Calculated properties

According to r2SCAN, Ca2Rh5Ge4 in Fmmm has a closest Rh–Ge contact distance of 2.41 Å and a closest Ca–Ge contact distance of 3.25 Å.
According to r²SCAN+rVV10, CsTlHgTe2 in P2/c has a ΔEf of -0.6 eV atom⁻¹.